Calculated properties

ωB97M-V/C-PCM//B3LYP-D4 run on the aqueous cleavage of the Si-C bond of SiF3-C6H5 (a cluster model of a low-k film, as made or after a plasma) by water, 3 further explicit waters, in pure water, associative path (remark: this method missed its lab check) finished: activation free energy at 25 °C (largest rise from the reactants or any earlier minimum) = 128.1 kJ/mol, log10 of the reaction rate per bond in 1/s from the Eyring equation for pure water at 25 °C = -9.7
PBE0-D3(BJ)/SMD//B3LYP-D4 run on aqueous cleavage of the Ti-N bond of Ti(OH)3-NHTi(OH)3 (a cluster model of the oxidised surface of a nitride of Ti) by NH2OH (by its O), extra explicit waters: 3, etchant: 1 M, path: new group binds to the metal first (remark: this method missed its lab check; rough, as its top isn't a saddle; the metal has fewer neighbors than in many solids, so may react far more easily than its film; the metal may hold too few waters; ωB97M-V's barriers on metals are below measured ones; forms with a further bridge, which can be much lower, were left out) finished: activation free energy at 25 °C (largest rise from the reactants or any earlier minimum) = 15.4 kJ/mol, log10 of the Eyring rate constant per bond (s⁻¹) at 25 °C and 1 M etchant = 10.1